First-principles data

Calculations on MgSr$_2$Ge$_2$O$_7$ in P$\bar{4}$2$_1$m (-0.5% uniaxial strain along [001]) with DFT-PBEsol yield an E$_{strain}$ of 0.169 meV/atom and a tension-positive uniaxial stress of -0.545 GPa.
With DFT-PBEsol, we obtain for Zn5SeTe4 in Imm2 (+0.75% biaxial strain in the (001) plane) an E$_{strain}$ of 0.478 meV/atom and an avg. in-plane stress (+ = tension) of 0.506 GPa.
With DFT-PBE, we obtain for rock-salt GaN in Fm-3m (+1.6% uniaxial strain along [111]) an E$_{strain}$ of 3.564 meV/atom and a tension-positive uniaxial stress of 7.312 GPa.
With DFT-PBE, we obtain for MgCd$_2$SeTe$_2$ in P3m1 (+2% biaxial strain in the (0001) plane) an E$_{strain}$ of 5.080 meV/atom and an avg. in-plane stress (+ = tension) of 1.280 GPa.
With EAM (force field), we obtain for CuCo$_7$Ta$_4$ in C2/m (-1% biaxial strain in the (100) plane) an E$_{strain}$ of 2.541 meV/atom and an avg. in-plane stress (+ = tension) of -3.207 GPa.
With MEAM (force field), we obtain for NiCoFe in P3m1 (-3% uniaxial strain along [0001]) an E$_{strain}$ of 8.657 meV/atom and a tension-positive uniaxial stress of -8.134 GPa.
With PET-MAD-S 1.6 (machine-learned potential), we obtain for Al$_3$Ba$_3$SiGe$_2$ in R32 (+4.5% biaxial strain in the (0001) plane) an E$_{strain}$ of 37.96 meV/atom and an avg. in-plane stress (+ = tension) of 4.296 GPa.
Calculations on Co2PdPtNi2 in P3m1 (+1.6% uniaxial strain along [0001], other dimensions held) with EAM (force field) yield an E$_{strain}$ of 2.627 meV/atom and a tension-positive uniaxial stress of 4.186 GPa.
Calculations on LaKSiS$_4$ in P2$_1$/m (+2.4% biaxial strain in the (001) plane, other dimensions held) with PET-OMat-S (machine-learned potential) yield an E$_{strain}$ of 5.717 meV/atom and an avg. in-plane stress (+ = tension) of 1.335 GPa.
With MACE-MPA-0 (machine-learned potential), we obtain for ZnFe$_5$O$_8$ in F$\bar{4}$3m (+0.5% uniaxial strain along [111]) (remark: not the ground state) an E$_{strain}$ of 0.177 meV/atom and a tension-positive uniaxial stress of 0.987 GPa.
Calculations on SnCuO$_2$ in P4mm (+3% uniaxial strain along [100]) with PBE+D3(BJ) (remark: doubtful) yield an E$_{strain}$ of 4.788 meV/atom.
Calculations on ordered Hf$_{0.4}$Ti$_{0.6}$N in C2/m (+2.25% uniaxial strain along [001], other dimensions held) with PET-OMat-S (machine-learned potential) yield an E$_{strain}$ of 6.671 meV/atom and a tension-positive uniaxial stress of 8.803 GPa.
Calculations on InNi$_2$Sb in Pmn2$_1$ (-1.5% uniaxial strain along [001]) with CHGNet 0.3.0 (machine-learned potential) yield an E$_{strain}$ of 0.298 meV/atom and a tension-positive uniaxial stress of -0.398 GPa.
With MACE-MPA-0 (machine-learned potential), we obtain for Be$_2$Ge in Fm$\bar{3}$m (+1.5% biaxial strain in the (110) plane) an E$_{strain}$ of 3.249 meV/atom and an avg. in-plane stress (+ = tension) of 2.659 GPa.
Calculations on paraelectric NbLiO$_3$ (+1% biaxial strain in the (0001) plane) with PET-MAD-S 1.6 (machine-learned potential) yield an E$_{strain}$ of 1.740 meV/atom and an avg. in-plane stress (+ = tension) of 2.579 GPa.
With GFN1-xTB (tight binding), we obtain for SnGeSi$_4$ in Imm2 (-2.25% biaxial strain in the (001) plane, other dimensions held) an E$_{strain}$ of 13.94 meV/atom and an avg. in-plane stress (+ = tension) of -4.394 GPa.
With PET-OMat-S (machine-learned potential), we obtain for AgNaO$_2$ in C2/m (+3% shear strain between [010] and [100]) an E$_{strain}$ of 0.485 meV/atom and a shear stress τ of 0.381 GPa.
With SevenNet-l3i5 (machine-learned potential), we obtain for zinc blende BAs (+1% biaxial strain in the (001) plane) an E$_{strain}$ of 1.627 meV/atom and an avg. in-plane stress (+ = tension) of 1.865 GPa.
With r2SCAN+SOC, we obtain for SnSi$_2$CGe$_2$ in P3m1 (+2% biaxial strain in the (0001) plane) an E$_{strain}$ of 10.55 meV/atom and an avg. in-plane stress (+ = tension) of 4.183 GPa.
Calculations on HfMg$_2$GeO$_6$ in R3 (+2.25% biaxial strain in the (0001) plane) with PET-OMat-S+D3(BJ) (machine-learned potential) yield an E$_{strain}$ of 13.15 meV/atom and an avg. in-plane stress (+ = tension) of 8.381 GPa.
Calculations on 3C-SiC in F$\bar{4}$3m (+1% biaxial strain in the (001) plane) with DFT-PBE yield an E$_{strain}$ of 2.776 meV/atom and an avg. in-plane stress (+ = tension) of 4.198 GPa.
With PET-OMAD-S+D3(BJ) (machine-learned potential), we obtain for ordered W$_{0.75}$Mo$_{0.25}$S$_{1.5}$Te$_{0.5}$ in Pm (+0.75% biaxial strain in the (001) plane) an E$_{strain}$ of 1.572 meV/atom and an avg. in-plane stress (+ = tension) of 1.810 GPa.
Calculations on Bi$_2$Te$_2$S in R$\bar{3}$m (+1.6% biaxial strain in the (0001) plane) with CHGNet 0.3.0+D3(BJ) (machine-learned potential) yield an E$_{strain}$ of 1.174 meV/atom and an avg. in-plane stress (+ = tension) of 0.383 GPa.
Calculations on TiNbHf$_2$O$_8$ in P$\bar{4}$2m (+1.5% biaxial strain in the (001) plane, other dimensions held) with SevenNet-0 (machine-learned potential) yield an E$_{strain}$ of 6.769 meV/atom and an avg. in-plane stress (+ = tension) of 6.471 GPa.
With DFT-r2SCAN, we obtain for ordered Hf$_{1.5}$Zr$_{1.5}$N$_2$O$_3$ in Cm (+2% uniaxial strain along [010]) an E$_{strain}$ of 3.978 meV/atom and a tension-positive uniaxial stress of 4.682 GPa.
Calculations on Al$_2$Ta$_3$Sc$_3$N$_2$ in Amm2 (+2% uniaxial strain along [100]) with MACE-MPA-0 (machine-learned potential) yield an E$_{strain}$ of 2.873 meV/atom and a tension-positive uniaxial stress of 2.910 GPa.
With DFT-PBEsol, we obtain for TaNb3P4 in C2 (+1.5% biaxial strain in the (010) plane) an E$_{strain}$ of 8.077 meV/atom and an avg. in-plane stress (+ = tension) of 5.743 GPa.
Calculations on β-Ge$_3$N$_4$ in P6$_3$/m (-1.5% biaxial strain in the (0001) plane, other dimensions held) with PET-OMAD-S (machine-learned potential) yield an E$_{strain}$ of 7.906 meV/atom and an avg. in-plane stress (+ = tension) of -7.008 GPa.
With GFN1-xTB (tight binding), we obtain for InN (+1% biaxial strain in the (0001) plane) an E$_{strain}$ of 1.443 meV/atom and an avg. in-plane stress (+ = tension) of 1.300 GPa.
Calculations on ordered Sn$_{0.125}$Si$_{0.875}$C in Cm (-1.5% uniaxial strain along [001]) with PET-OMat-S (machine-learned potential) yield an E$_{strain}$ of 3.001 meV/atom and a tension-positive uniaxial stress of -5.860 GPa.
Calculations on MgZn3Te4 in Amm2 (-0.75% biaxial strain in the (001) plane) with PET-OMat-S (machine-learned potential) yield an E$_{strain}$ of 0.533 meV/atom and an avg. in-plane stress (+ = tension) of -0.372 GPa.
With SevenNet-l3i5+D3(BJ) (machine-learned potential), we obtain for SnGeSi2O8 in Pm (-0.75% biaxial strain in the (001) plane) an E$_{strain}$ of 1.228 meV/atom and an avg. in-plane stress (+ = tension) of -2.823 GPa.